First-principles data

Compound  Space group  System  Functional  Remark  Result
rhombohedral MgSn2Pb2Te5  #160  -  r2SCAN  -  mean electron effective mass 0.15 electron masses
NiAu3In2  P-3m1  -  r2SCAN  -  formation energy -0.1 eV per atom
Ge2C3  C2/m  -  HSE06  -  mean distance from the Ge site to its first shell of neighbours 1.971 Å
rhombohedral MgLiN3O6  #160  -  LDA  -  calculated smallest direct gap 2.166 eV
trigonal CsGeSbBr6  #149  -  r²SCAN0  -  calculated band gap 4.3 eV
tetragonal Pd4PtNiMg6  #139  uniaxial [001] strain of -0.8%  AM05  -  density of states within about 0.4 eV of the Fermi level 0.323 states/eV per atom
tetragonal Ni4Cr  #87  -  LAK  -  density of states within about 0.4 eV of the Fermi level 1.261 states/eV per atom
cubic PtMoNbTi  #216  -  SevenNet-l3i5 (machine-learned potential)  -  bulk modulus 218 GPa
cubic InBa2PO6  #225  (001) in-plane biaxial strain of +2.25%  LDA  -  volume 12 Å³ per atom
Ca2NiPd  Immm  -  r²SCAN-L  -  density of states within about 0.4 eV of the Fermi level 0.469 states/eV per atom
triclinic In2HgSeTe3  #1  -  r²SCAN+rVV10  doubtful: it includes the strain energy of another functional's geometry  formation energy -0.4 eV per atom
tetragonal IrCoLaGe2  #119  -  LAK  -  volume 19 Å³ per atom
rhombohedral Ga2In3As5  #160  (0001) in-plane biaxial strain of -1.5%  SevenNet-l3i5 (machine-learned potential)  -  volume 27 Å³ per atom
trigonal Ti2Zr3NbN6  #164  -  PBEsol  -  lowest optical phonon at the zone centre (negative if imaginary) 102.0 cm⁻¹
Cu2ZnSiSe2Te2  Fmm2  -2% uniaxial strain along [001]  PBEsol  -  volume 23 Å³ per atom
monoclinic MgLiCsS2  #12  -  r²SCAN+rVV10  -  hole mass (harmonic mean over directions) 1.514 m_e